Computed values

With GW (G₀W₀@r²SCAN), we obtain for La2CdPtO6 (R-3) (+1.2% uniaxial strain parallel to [1-100]) a calculated direct band gap of 3.408 eV.